When the gas-phase dissociative electron attachment e⁻ + 4-MeC6H4NH2 → C6H6N⁻ (SMILES Nc1cc[c]cc1) + CH3 (parent molecule: 4-methylaniline) is calculated with ωB97M-V//ωB97X-D3(BJ) (remark: not checked against measurements), the thermodynamic threshold (T = 0 K) is 3.45 eV.